According to DFT-HSE06, Li₂InGaO₄ [I-4, #82] has a theoretical density of 4.610 g/cc, an avg. NN distance rNN of 1.916 angstrom, an a-axis length of 4.543 angstrom, a c lattice constant of 9.161 angstrom and an avg. NN distance at the O site (4 neighbors) of 1.975 angstrom. At the DFT-HSE06 level, tetragonal LiYO₂ shows a theoretical density of 4.168 g/cc, an avg. NN distance rNN of 2.224 angstrom, an a-axis length of 4.403 angstrom, a c lattice constant of 10.51 angstrom and an avg. NN distance at the O site (6 neighbors) of 2.359 angstrom. As measured, LiYO2 (I41/amd) has a = 4.44, c = 10.35 Å (tetragonal, α-LiFeO2 type, X-ray diffraction). As measured, LiYO2 (phase not stated) has a density of 4.12 g/cm³. At the DFT-r2SCAN level, Bi₂ScAlO₆ [R3, #146] shows a theoretical density of 7.829 g/cc, an avg. NN distance rNN of 2.012 angstrom, an a-axis length of 5.565 angstrom, a c lattice constant of 13.90 angstrom, a mean bond length at the Al site for 6-fold coordination of 1.932 angstrom and a mean bond length at the Sc site for 6-fold coordination of 2.111 angstrom. At the DFT-r2SCAN level, Ag2SiSTe2 [Cmc21] shows a theoretical density of 5.459 g/cc, an avg. NN distance rNN of 2.419 angstrom, an a-axis length of 13.15 angstrom, a unit cell dimension b of 7.383 angstrom, a c lattice constant of 6.655 angstrom and an avg. NN distance at the Si site (4 neighbors) of 2.366 angstrom.